Simulation summary

DFT-LDA predicts that the (110) surface of VMn2Ga [Fm-3m] (8.1 Å film) (remark: doubtful: it includes the strain energy of another functional's geometry) has a surface energy of 2.50 J m-2.
vdW-DF-cx gives Mg3ZnAl3Ge2 [P-62m] a N(E) within ~0.2 eV of EF of 0.244 states/eV per atom.
TPSS gives Cu substituting for Nb in C15 NbCr2 [Fd-3m] (1 in 8) (remark: doubtful: it includes the strain energy of another functional's geometry) a substitutional energy of 1.16 eV.
DFT (PBEsol) gives a substitutional Au impurity at the Mg site (Au_{Mg}) in Mg2ZrO4 [I4_1/amd] (1 in 8) a substitutional energy of 7.37 eV.